We ran ωB97M-V//r2SCAN+rVV10 on the reaction Hf* + 4 F* + 3 Ga(NMe2)3(g) → Hf vacancy + HfF(NMe2)3(g) + 3 GaF(NMe2)2(g) at a top Hf atom (originally bonded to 6 F; already out on the surface, 6.3 Å from its lattice site) on fluorinated monoclinic HfO$_2$(-111) surface at a F coverage of 18.3 nm⁻² (rebuilt surface geometry, in-plane cell area 1.31 nm²) (remark: r2SCAN+rVV10 missed its lab check on which materials etch; the last uptake includes an O atom's return to its site; the surface has many rebuilt forms, and lower ones may exist; the surface is metastable, as it has a lower form) and found that its overall energy of reaction per atom etched is 3.93 eV.
When the reaction Sn* + 4 F* + C2H6(g) → Sn vacancy + SnF3(C2H5)(g) + HF(g) at a top Sn atom (originally bonded to 6 F) on SnF4(001) (1.65 nm² cell) is calculated with RPBE//r2SCAN+rVV10 (remark: r2SCAN+rVV10 missed its lab check on which materials etch), the overall energy of reaction per atom etched is 1.75 eV.